HfZr3Nb2V2N8 (P1) was studied in HSE06 (remark: doubtful: the cells may differ in a second way, such as a distortion that only some of them made, so their differences needn't come from the stated change), where its mixing enthalpy with respect to Cm Hf2NbVN4 and Cm Zr2NbVN4 equals -3.905 meV/atom.

Within r2SCAN+rVV10, Hf3ZrNb2V2N8 (P1) (remark: doubtful: it includes the strain energy of another functional's geometry) is found to have a mixing enthalpy with respect to Cm Hf2NbVN4 and Cm Zr2NbVN4 of -2.032 meV/atom.